First-principles data

At the r2SCAN+U+rVV10 level, MnI2·2H2O in C2/m shows a quadrupole coupling size (O) of 10.1 MHz, a highest NQR line (O) of 2.85 MHz, a field gradient Vzz (H) of 3.84 ×10²¹ V/m², a field gradient's asymmetry (H) of 0.14, a quadrupole coupling size (H) of 0.265 MHz and a highest NQR line (H) of 0.208 MHz.
According to r2SCAN+rVV10, Rb₂PdI₆ in No. 225 has a states at the Fermi level per eV per atom of its element (Pd 4d) of 0.054 and a states at the Fermi level per eV per atom of its element (I 5p) of 0.23.
At the r2SCAN+rVV10 level, CsNaBa₂Cl₆ in No. 146 shows a field gradient Vzz (Cs) of 6.68 ×10²¹ V/m², a field gradient's asymmetry (Cs) of 0.00, a quadrupole coupling size (Cs) of 0.554 MHz, a highest NQR line (Cs) of 0.119 MHz, a field gradient Vzz (Na) of 0.019 ×10²¹ V/m² and a field gradient's asymmetry (Na) of 0.00.
According to r2SCAN shifted to the HSE06 gap + spin-orbit coupling, CsRbIn₂I₈ in No. 148 has a refractive index at 589 nm (across c) of 2.03 and a refractive index at 589 nm (along c) of 1.99.
According to r2SCAN+rVV10, MgHgTe₂ in No. 15 has a distance to the next valence band of 0.00 eV.
At the r²SCAN level, NaGaTa(PO₄)₃ in No. 161 shows an electrons per atom (filled shells, Ga 4s) of 0.5, a band centre from the valence band top (filled shells, Ga 4s) of -8.02 eV, an electrons per atom (filled shells, Ga 4p) of 0.8, a band centre from the valence band top (filled shells, Ga 4p) of -5.56 eV, an electrons per atom (filled shells, Ta 5d) of 2.3 and a band centre from the valence band top (filled shells, Ta 5d) of -5.08 eV.
According to r²SCAN, Sc₂Rh₅BeB₂ in No. 127 has a volume of 12 Å³/atom.
According to r²SCAN, the 193Ir Mössbauer spectrum of Ir3Cu in C2/m has a mean isomer shift against Ir metal of 0.21 mm/s.
At the r²SCAN level, Cu₃Sn in No. 194 shows a formation energy of 0.0 eV/atom. In the lab, Cu3Sn (ε) shows a formation enthalpy of -33 kJ/mol, or -0.085 eV/atom (298 K).
According to r2SCAN+rVV10, CuZnTe2 in I-42d has a resistivity times mean free path along worst axis of 17.7 ×10⁻¹⁶ Ω m².
According to r²SCAN, CaCu₂ in No. 191 has an electrons per atom (filled shells, Cu 3d) of 9.9 and a band centre from the Fermi level (filled shells, Cu 3d) of -3.01 eV.
According to r²SCAN, BaEu6H2Si3B6O26 in P6mm has an other spins edge below the valence band top of 0.26 eV and an other spins edge above the conduction band bottom of 3.88 eV.
According to r2SCAN+rVV10 shifted to the HSE06 gap, HgNpSnCl₆ in No. 149 has a refractive index at 589 nm (across c) of 1.91 and a refractive index at 589 nm (along c) of 1.72.
According to r²SCAN, BaPd₂Al in No. 194 has a field gradient Vzz (Ba) of -16.8 ×10²¹ V/m², a field gradient's asymmetry (Ba) of 0.00, a quadrupole coupling size (Ba) of 95.9 MHz, a highest NQR line (Ba) of 47.9 MHz, a field gradient Vzz (Pd) of 7.61 ×10²¹ V/m² and a field gradient's asymmetry (Pd) of 0.00.
According to r²SCAN, RaLa2H8 in Immm has a mean Bader charge (Ra) of 1.43 e, a mean Bader charge (La) of 1.88 e and a mean Bader charge (H) of -0.65 e.
At the r²SCAN level, RhIr₂Pd in No. 166 shows a states at the Fermi level per eV per atom of its element (Rh 4d) of 1.50, a states at the Fermi level per eV per atom of its element (Ir 5d) of 1.10 and a states at the Fermi level per eV per atom of its element (Pd 4d) of 0.99.